Calculated properties

Task: estimate the r²SCAN+rVV10 result for a top In atom (originally bonded to 6 F) carrying 1 SCH3 (the surface has 1 F fewer) on (01-12) facet of InF3 (1.17 nm² cell).
Answer: Bader charge on In 2.08 e, net Bader charge of all ligands -0.32 e, distance the In atom is displaced outwards 0.08 angstrom, shortest bond distance from the In atom to the surface 2.08 angstrom and residual coordination number of the In atom to the surface 5

Q: What does r²SCAN give for In on Nb's site in ferroelectric LiNbO3 [R3c]?
A: The Q_Bader(In), q = 0 is 2.02 e.